Simulation summary

- HfCp2Me2 adsorbed on amorphous SiO2 with 4.1 F per nm², molecular adsorbate, areal density 0.69 nm⁻²: ωB97M-V//r2SCAN+rVV10 (remark: not checked against measurements; one small patch, and a learned potential made the glass; the surface is metastable, as it has a lower form) adsorption energy (negative if bound) -0.78 eV
- SF6 adsorbed on Si(100)-(2×1), with one NH2 and one H on each dimer, and every NH2 on the same side of the row, coverage 0.85 per nm², intact: ωB97M-V//r2SCAN+rVV10 (remark: not checked against measurements; at best metastable, as a reacted form is lower in r2SCAN+rVV10) adsorption energy (negative if bound) -0.23 eV
- CH3CHCH2 adsorbed on Ru(10-11): rev-vdW-DF2 (remark: this method missed its lab check) adsorption energy (negative if bound) -1.63 eV, formation energy (against CH4(g) and H2(g)) 1.20 eV
- Mo(C6H6)2 adsorbate on a bare m-WO3(001) slab, molecular adsorbate, areal density 0.92 nm⁻²: r2SCAN+rVV10 (remark: not checked against measurements; the gap nearly closes, so it's sensitive to the cell and method) adsorption energy (negative if bound) -2.03 eV
- adsorbed N2 on an isolated S-deficient MoS2 monolayer, one out of every 16 upper-face S atoms being absent, molecular adsorbate, areal density 0.72 nm⁻²: HSE06-D3//r2SCAN+rVV10 (remark: not checked against measurements) adsorption energy (negative if bound) -0.20 eV
- SOCl2 adsorbed on fluorinated monoclinic HfO2(-111), with 18.3 F per nm², coverage 0.76 per nm², intact: HSE06-D3//r2SCAN+rVV10 (remark: not checked against measurements; the surface is metastable, as it has a lower form; a bond of the surface opens) adsorption energy (negative if bound) -0.89 eV
- SiH3F adsorbed on Mo(321): rev-vdW-DF2 (remark: this method missed its lab check; some starts fell apart, so it may be short-lived) adsorption energy (negative if bound) -2.31 eV, formation energy (against HF(g), SiH4(g) and H2(g)) -3.41 eV
- Et2O adsorbed on bare Cu(111), molecular adsorbate, areal density 1.14 nm⁻²: vdW-DF2 (remark: the same calculation in r2SCAN+rVV10 missed its lab check) adsorption energy (negative if bound) -0.42 eV
- GeH4 on fluorinated wurtzite ZnO(10-10) with 11.9 F/nm², molecular adsorbate, areal density 0.75 nm⁻²: HSE06-D3//r2SCAN+rVV10 (remark: not checked against measurements; the surface is metastable, as it has a lower form) adsorption energy (negative if bound) -0.35 eV
- CH3 on an initially clean (111) surface of CoSi2, topmost layers Si-Co-Si, molecular adsorbate, areal density 0.91 nm⁻²: RPBE (remark: not checked against measurements) adsorption energy (negative if bound) -2.06 eV
- NH3 adsorbed on diamond(100)-(2×1), with one H on each dimer atom, coverage 0.99 per nm², intact: rev-vdW-DF2//r2SCAN+rVV10 (remark: not checked against measurements) adsorption energy (negative if bound) -0.12 eV
- CF on the hydroxylated (0001) face of alpha-phase Al2O3 bearing 15.3 bridging OH nm⁻², molecular adsorbate, areal density 0.73 nm⁻²: r2SCAN+rVV10 (remark: not checked against measurements) adsorption energy (negative if bound) -1.12 eV
- Cu(iPr-amd) adsorbed on Al-terminated θ-CuAl2(001) precovered with 3.8 CH3 per nm², 1.83 nm² cell, iPr-amd: N,N'-diisopropylacetamidinate: rev-vdW-DF2 (remark: this method missed its lab check on clean surfaces; the surface itself rearranges; the layer rearranges into a lower form than its reference; the search may have missed a lower arrangement of the layer) adsorption energy (negative if bound) -4.52 eV, change in adsorption energy from the clean surface (positive if weaker) -0.20 eV
- SF6 over chlorinated rutile TiO2(110) bearing Cl at 2.6 nm⁻² in terminal and 2.6 nm⁻² in bridging sites, molecular adsorbate, areal density 0.87 nm⁻²: RPBE-D3//r2SCAN+rVV10 (remark: not checked against measurements; depends on the slab's thickness) adsorption energy (negative if bound) -0.24 eV
- AlCl3 adsorbed on monolayer WSe2 (freestanding), molecular adsorbate, areal density 0.66 nm⁻²: RPA@PBEsol//r2SCAN+rVV10 (remark: not checked against measurements; counts from the monomer, though the vapour can be largely dimers) adsorption energy (negative if bound) -0.61 eV
- HCHO adsorbed on β-Si3N4(0001) with 6.0 NH2 and 6.0 NH per nm², coverage 0.67 per nm², intact: RPBE-D3//r2SCAN+rVV10 (remark: not checked against measurements; at best metastable, as a reacted form is lower in r2SCAN+rVV10) adsorption energy (negative if bound) -0.39 eV
- BH3 adsorbed on the Rh(111) surface with 1.3 preadsorbed acetylacetonate ligands per nm², 1.57 nm² cell, acac: acetylacetonate: RPBE//rev-vdW-DF2 (remark: the same calculation in rev-vdW-DF2 missed its lab check on clean surfaces) adsorption energy (negative if bound) -1.98 eV
- SiH3F adsorbed on W(110): r2SCAN+rVV10//rev-vdW-DF2 (remark: the same calculation in rev-vdW-DF2 missed its lab check) adsorption energy (negative if bound) -3.23 eV, formation energy (against HF(g), SiH4(g) and H2(g)) -4.38 eV
- ZrCp(NMe2)3 adsorbed on bare Co(0001), coverage 0.68 per nm², intact: vdW-DF2 (remark: the same calculation in r2SCAN+rVV10 missed its lab check) adsorption energy (negative if bound) -0.61 eV
- N2 on an initially clean (10-10) surface of GaN, molecular adsorbate, areal density 1.01 nm⁻²: ωB97M-V//r2SCAN+rVV10 (remark: not checked against measurements) adsorption energy (negative if bound) -0.27 eV
- Zr(N(CH3)2)4 adsorbed on Si-terminated ZrSi2(021) (axes c < a < b): RPBE//rev-vdW-DF2 (remark: the same calculation in rev-vdW-DF2 missed its lab check) adsorption energy (negative if bound) 0.30 eV, formation energy (against Zr(s), CH4(g), NH3(g) and H2(g)) 7.92 eV
- surface-bound CH3CHCH2 on silicon-terminated C54-TiSi2(111): optB88-vdW//rev-vdW-DF2 (remark: the same calculation in rev-vdW-DF2 missed its lab check) adsorption energy (negative if bound) -0.74 eV, formation energy (against CH4(g) and H2(g)) 2.06 eV
- BCl3 adsorbed on TiN(111), with a full layer of O in the places of the next N, coverage 1.08 per nm², intact: r2SCAN+rVV10 (remark: not checked against measurements; an idealized termination) adsorption energy (negative if bound) -0.40 eV
- H2O2 on an initially clean (110) surface of NiAl, molecular adsorbate, areal density 1.08 nm⁻²: rev-vdW-DF2 (remark: the same calculation in r2SCAN+rVV10 missed its lab check; at best metastable, as a reacted form is lower in r2SCAN+rVV10) adsorption energy (negative if bound) -0.70 eV
- CoCp(CO)2 adsorbed on Co/Si-terminated CoSi(100) precovered with 20.5 Co per nm², periodic surface cell of 1.56 square nanometres: RPBE//rev-vdW-DF2 (remark: the same calculation in rev-vdW-DF2 missed its lab check on clean surfaces; may include the slab's own magnetism; a pose with a barely broken bond is lower; an adsorbed state may be short-lived; it may split as it lands) adsorption energy (negative if bound) -0.75 eV
- NH3 on the rutile SnO2(110) facet, hydroxylated with 4.7 terminal and 4.7 bridging OH per nm², molecular adsorbate, areal density 0.78 nm⁻²: RPA@PBEsol//r2SCAN+rVV10 (remark: not checked against measurements; depends on the slab's thickness; at best metastable, as a reacted form is lower in r2SCAN+rVV10) adsorption energy (negative if bound) -0.44 eV
- acetic acid adsorbed on bare amorphous InGaZnO4, molecular adsorbate, areal density 0.86 nm⁻²: ωB97M-V//r2SCAN+rVV10 (remark: not checked against measurements; one small patch, and a learned potential made the glass; at best metastable, as a reacted form is lower in r2SCAN+rVV10) adsorption energy (negative if bound) -1.70 eV
- CH4 on the Ni/Si-terminated NiSi(010) surface (b < a < c setting): optB88-vdW//rev-vdW-DF2 (remark: the same calculation in rev-vdW-DF2 missed its lab check) adsorption energy (negative if bound) -0.16 eV
- HNEtMe adsorbed on bare RuAl(110), molecular adsorbate, areal density 1.00 nm⁻²: vdW-DF2 (remark: the same calculation in r2SCAN+rVV10 missed its lab check) adsorption energy (negative if bound) -0.93 eV
- EtSH adsorbed on bare Ge(100), with buckled dimers (p(2×2)), molecular adsorbate, areal density 0.78 nm⁻²: r2SCAN+rVV10 (remark: this method missed its lab check) adsorption energy (negative if bound) -1.19 eV
- cyclo[CH2CH2CH2CH2CH2] adsorbed on Ru/Si-terminated CsCl-type RuSi(110): RPBE//rev-vdW-DF2 (remark: the same calculation in rev-vdW-DF2 missed its lab check) adsorption energy (negative if bound) 0.32 eV, formation energy (against CH4(g) and H2(g)) 4.43 eV
- hydroxylated monoclinic ZrO2(-111) with 4.5 bridging OH per nm² and atomic S adsorbed, areal density of adsorbates: 0.75 nm⁻²: HSE06-D3//r2SCAN+rVV10 (remark: not checked against measurements) adsorption energy (negative if bound) -2.53 eV